Mn2Co4AlGe [P4/mmm] by WC → magnetization M 1.1 μB/atom
rhombohedral Sc₂MnGeO₆ [R3] by HSE → magnetization M 0.5 μB/atom